Calculated properties

Formula	Functional	Remark	Reaction enthalpy at 298 K [kJ/mol]
gas-phase reaction SiH3Br → SiHBr + H2	r2SCAN+rVV10//PBE0-D3(BJ)	not checked against measurements	205.0
the gas-phase reaction Pt(CH2CHCH2)2 → PtH(CH2CHCH2) + CH2CCH2	ωB97M-V//PBE0-D3(BJ)	not checked against measurements	267.3
gas-phase reaction RuCpEt(CO)2 + NH3 → RuCp(NH2)(CO)2 + C2H6	r2SCAN-D4//PBE0-D3(BJ)	not checked against measurements	21.3
gas-phase reaction Al(N(CH3)2)(CH3)2 → Al(CH3)2 + N(CH3)2	ωB97M-V//PBE0-D3(BJ)	not checked against measurements	405.5